Computed values

MS0 gives MgAg$_{2}$SiS$_{4}$ (space group #121) a mean electron effective mass of 0.26 m_e.
BEEF-vdW gives Sr$_{6}$TeS$_{4}$Se (space group #12) (remark: doubtful) a mean electron effective mass of 0.43 m_e.
HISS predicts that a sheet of orthorhombic SiP2 (space group Pnma) (1 layer) (remark: doubtful) has a mean electron effective mass of 0.25 m_e.
PBEsol+D3(BJ) predicts that ordered AlP$_{0.5}$As$_{0.25}$Sb$_{0.25}$ (space group #156) (remark: doubtful) has a mean electron effective mass of 0.36 m_e.
r2SCAN predicts that Sr$_{2}$Ag$_{2}$ZrS$_{5}$ (space group #12) has a mean electron effective mass of 0.50 m_e.
HSE06 predicts that ordered BeGeP$_{0.5}$Sb$_{0.5}$As (space group #5) has a mean electron effective mass of 0.31 m_e.
r2SCAN gives Sr$_{6}$S$_{5}$Se (space group #12) (remark: doubtful) a mean electron effective mass of 0.41 m_e.
LDA predicts that Zn$_{3}$TeSe$_{2}$ (space group #24) has a mean electron effective mass of 0.07 m_e.
HISS gives LaTaN$_{2}$O (space group #26) a mean electron effective mass of 0.53 m_e.
PBEsol predicts that lithium orthotantalate (Li$_{3}$TaO$_{4}$) (space group #217) has a mean electron effective mass of 1.27 m_e.
r2SCAN predicts that Sr$_{8}$BiSb$_{3}$O$_{2}$ (space group #38) has a mean electron effective mass of 0.24 m_e.
r2SCAN gives In$_{5}$AlP$_{6}$ (space group #146) a mean electron effective mass of 0.11 m_e.
HSE06+D3 gives CdPSe$_{2}$S (space group #12) a mean electron effective mass of 0.24 m_e.
PBEsol gives ordered Cd$_{0.75}$Mg$_{0.25}$S (space group #8) a mean electron effective mass of 0.15 m_e.
r²SCAN+D3(BJ) predicts that a 2D form of BiInSb$_{2}$Se$_{6}$ (space group #8) (2L) has a mean electron effective mass of 0.16 m_e.
PBEsol+D3(BJ) gives a 2D form of PbCdBr$_{2}$I$_{2}$ (space group #12) (4L) a mean electron effective mass of 0.38 m_e.
r2SCAN predicts that ordered Ba$_{0.5}$Sr$_{0.5}$BF$_{5}$ (space group #44) has a mean electron effective mass of 0.56 m_e.
r2SCAN gives ordered AlP$_{0.6}$As$_{0.4}$ (space group #5) (remark: doubtful) a mean electron effective mass of 0.32 m_e.
LDA gives PdPtSn2S8 (space group P-1) (remark: doubtful: the gap is so narrow that the bands may be inverted) a mean electron effective mass of 0.56 m_e.
r2SCAN gives ordered Ba$_{0.5}$Sr$_{2.5}$Ti$_{2}$O$_{7}$ (space group #65) a mean electron effective mass of 0.65 m_e.
r²SCAN+D4 gives a 2D form of Sb$_{2}$Se$_{2}$S a mean electron effective mass of 0.16 m_e.
r²SCAN+D3(BJ) predicts that BiSb$_{3}$Se$_{2}$Te$_{4}$ (space group #6) (remark: doubtful: the gap is so narrow that the bands may be inverted) has a mean electron effective mass of 0.09 m_e.
r²SCAN+rVV10 predicts that La$_{2}$PbI$_{2}$ (space group #164) has a mean electron effective mass of 0.33 m_e.
PBEsol predicts that Al$_{3}$In$_{2}$GaP$_{4}$As$_{2}$ (space group #8) has a mean electron effective mass of 0.13 m_e.
HSE06 gives KAgC$_{2}$ (space group #131) a mean electron effective mass of 0.42 m_e.
PBEsol gives AlGaSiO5 (space group Cmc21) a mean electron effective mass of 0.40 m_e.
r2SCAN predicts that LiTaNb$_{2}$O$_{8}$ (space group #2) (remark: doubtful) has a mean electron effective mass of 2.32 m_e.
r²SCAN+D4 predicts that Ba$_{2}$SrS$_{3}$ (space group #71) (remark: doubtful) has a mean electron effective mass of 0.44 m_e.
LDA gives Cs2CaCl2I2 (space group I4/mmm) a mean electron effective mass of 0.33 m_e.
r²SCAN+D3(BJ) gives a 2D form of ordered W$_{0.4}$Mo$_{0.6}$S$_{1.2}$Se$_{0.8}$ (space group #8) (1-layer) a mean electron effective mass of 0.45 m_e.
SCAN+rVV10 predicts that ordered Cd$_{0.25}$Hg$_{0.25}$Zn$_{0.5}$Te (space group #82) has a mean electron effective mass of 0.06 m_e.
rVV10 gives ordered Zr$_{0.6}$Ti$_{0.4}$S$_{2}$ (space group #12) a mean electron effective mass of 0.90 m_e.